NaCuZnSnSe4 (#82)
functional: PET-MAD-S 1.6 (machine-learned potential)
compression modulus: 46 GPa

Ni2ZnSb (#225)
functional: MACE-MPA-0 (machine-learned potential)
compression modulus: 123 GPa

CoNiCu (#107)
functional: DFT-HSE06
compression modulus: 143 GPa

KTlBr2 (#123)
functional: PET-OMAD-S (machine-learned potential)
compression modulus: 19 GPa

Mg2Al3GaO8 (#166)
functional: MACE-MPA-0+D3(BJ) (machine-learned potential)
compression modulus: 189 GPa

LaMg2Cu2 (#139)
functional: DFT-PBEsol
compression modulus: 60 GPa

BaYIn2 (#123)
functional: DFT-PBEsol
compression modulus: 41 GPa

Lu4Au3Li (#123)
functional: DFT-HSE06
compression modulus: 62 GPa

CaRh3SnGe (#187)
functional: PET-OMat-S (machine-learned potential)
compression modulus: 117 GPa

LaTaO4 (#13)
functional: DFT-r2SCAN
compression modulus: 147 GPa

SrMgLa2 (#25)
functional: DFT-HSE06
compression modulus: 20 GPa

SrCuSn3 (#107)
functional: MACE-MPA-0 (machine-learned potential)
compression modulus: 49 GPa